Crystal & Symmetry & Case & Theory & Remark & Result & measured \\
\hline
ordered Cd0.2Zn0.8S & P3m1 & aluminum incorporated on the zinc sublattice (Al_Zn), Wyckoff position 1b at (1/3, 2/3, 0.7) & HSE & - & ε(+/0) − Ev 2.52 eV; Ec − ε(+/0) 0.05 eV & - \\
wurtzite beryllium selenide & - & aluminum incorporated on the beryllium sublattice (Al_Be) & HSE & - & ε(+/−) − Ev 3.39 eV; Ec − ε(+/−) 0.73 eV & - \\
defect chalcopyrite ZnGa2Te4 & I-4 & Li on Zn's site & r²SCAN+rVV10 with HSE06 band edges & - & ε(0/−) − Ev 0.05 eV; Ec − ε(0/−) 1.76 eV & - \\
CaMg2Bi2 & P-3m1 & tellurium incorporated on the bismuth sublattice (Te_Bi) & r²SCAN+rVV10 with HSE06 band edges & further charges may be stable & ε(+/0) − Ev 1.11 eV; Ec − ε(+/0) 0.01 eV & - \\
LaMg2NbN4 & Pmn21 & Co on Mg's site & HSE & - & ε(2+/+) − Ev 0.10 eV; Ec − ε(2+/+) 3.40 eV; ε(+/0) − Ev 0.82 eV; Ec − ε(+/0) 2.69 eV; ε(0/−) − Ev 2.93 eV; Ec − ε(0/−) 0.58 eV & - \\
BaB2Se4 & Cc & Be on B's site, site 4a at 0.08 0.48 0.91 & r²SCAN+rVV10 with HSE06 band edges & further charges may be stable & ε(0/−) − Ev 0.68 eV; Ec − ε(0/−) 2.25 eV & - \\
Ba2InSbSe5 & Cmc21 & Sn on In's site & HSE & further charges may be stable; By its imaginary polar vibration the perfect crystal would distort at 0 K, and these numbers are for the undistorted form & ε(+/−) − Ev 1.17 eV; Ec − ε(+/−) 0.31 eV & - \\
alpha-quartz SiO2 & P3221 & Mg on Si's site next to interstitial K & PBE0 & the host may rearrange around Mg_Si–K_i(+1); Mg_Si–K_i(+1) may not be converged & ε(+/0) − Ev 2.62 eV & - \\
wurtzite ZnO & P63mc & N on O's site & r²SCAN with HSE06 band edges & - & ε(+/0) − Ev 0.81 eV; Ec − ε(+/0) 1.71 eV; ε(0/−) − Ev 1.57 eV; Ec − ε(0/−) 0.96 eV & ZnO (P63mc): defect level above the valence band = 180 meV (for N, acceptor, photoluminescence), defect level above the valence band = 1.46 eV (for N, deep acceptor, (0/-1) transition, N on O site, photoluminescence) \\
MgGeP2 & I-42d & Ge on P's site & DD-RSH-CAM & - & ε(+/0) − Ev 0.49 eV; Ec − ε(+/0) 1.74 eV; ε(0/−) − Ev 1.14 eV; Ec − ε(0/−) 1.08 eV & - \\
CuAu-I ordered In0.5Ga0.5As & P-4m2 & vacant gallium site (Va_Ga) & r²SCAN+rVV10 with HSE06 band edges & further charges may be stable & ε(+/3−) − Ev 0.54 eV; Ec − ε(+/3−) 0.16 eV & - \\
BaTb2S4 & Pnma & interstitial Ba & r²SCAN+rVV10 with HSE06 band edges & further charges may be stable; 4f levels left out & ε(2+/+) − Ev 2.45 eV; Ec − ε(2+/+) 0.13 eV; ε(+/0) − Ev 2.55 eV; Ec − ε(+/0) 0.03 eV & - \\
monoclinic HfO2 & P21/c & Hf vacancy & PBE0 & the host may rearrange around v_Hf(0); the host may rearrange around v_Hf(-1) & ε(0/−) − Ev 2.36 eV & - \\
Si2N2O & Cmc21 & C on N's site next to N on O's site & HSE & - & ε(−/2−) − Ev 3.44 eV; Ec − ε(−/2−) 3.16 eV & - \\
SrMg2N2 & P-3m1 & strontium interstitial (Sr_i) & HSE & further charges may be stable & ε(2+/+) − Ev 2.86 eV; Ec − ε(2+/+) 0.05 eV; ε(+/0) − Ev 2.90 eV; Ec − ε(+/0) 0.01 eV & - \\
ordered Hf0.5Zr0.5O2 & Pc & tungsten-vacancy pair (W_Hf–Va_O), alloy in an ordered configuration & HSE & some electrons of W_Hf–v_O(-3) may be the host's own; some electrons of W_Hf–v_O(-4) may be the host's own & ε(3−/4−) − Ev 5.15 eV; Ec − ε(3−/4−) 0.43 eV & - \\